Calculated properties

SiHCl3 on Ge(100)(2×1) with a single OH and a single H on each dimer, the OH groups aligned on one side of the row, adsorbed without dissociation, 0.78/nm² by r²SCAN+rVV10 (remark: at best metastable, as a reacted form is lower in r2SCAN+rVV10) -> shortest bond from adsorbate Si to surface O 1.94 Å, shortest donor-H-to-acceptor distance in O-H···Cl hydrogen bonds from the surface 2.58 Å, largest Si-Cl bond length change upon adsorption 0.100 Å, largest Si-H bond length change upon adsorption 0.005 Å